DFT results

Within DFT (PBE), TaVO₄ [Cmmm] is found to have a V/N of 11.3 Å^3/atom.
MgH₄TeO₆ [P1] was studied in r²SCAN+rVV10, where its V/N equals 8.5 Å^3/atom.
Sr3NCl3 [Pm-3m] was studied in r²SCAN+rVV10, where its V/N equals 26.4 Å^3/atom.
AgIn₃As₂S₂ [P4̄m2] was studied in r2SCAN meta-GGA, where its V/N equals 26.5 Å^3/atom.